First-principles data

Crystal, Symmetry, System, Method, Remark, Result
tetragonal Cd₂GeSiAs₄, #82, Sb replacing Si (SbSi), a hydrogen-like model (on r2SCAN+rVV10's band mass), a hydrogen-like estimate, "defect's deepest level by HSE06, from the nearer band edge 0.00 eV; Sb's donor level below the conduction-band bottom, by HSE06 0.00 eV"
trigonal HgCd₂F₆, #164, H interstitial (Hᵢ), a hydrogen-like model (on r2SCAN+rVV10's band mass), a hydrogen-like estimate, "defect's deepest level by HSE06, from the nearer band edge 0.08 eV; interstitial hydrogen's donor level below the conduction-band bottom, by HSE06 0.08 eV"
orthorhombic Sr₂CaO₃, #70, La replacing Sr (LaSr), a hydrogen-like model (on r2SCAN+rVV10's band mass), a hydrogen-like estimate, "defect's deepest level by HSE06, from the nearer band edge 0.03 eV; La's donor level below the conduction-band bottom, by HSE06 0.03 eV"
tetragonal BeCdGe₂As₄, #82, P replacing Ge (PGe), a hydrogen-like model (on r2SCAN's band mass), a hydrogen-like estimate, "defect's deepest level by HSE06, from the nearer band edge 0.01 eV; P's donor level below the conduction-band bottom, by HSE06 0.01 eV"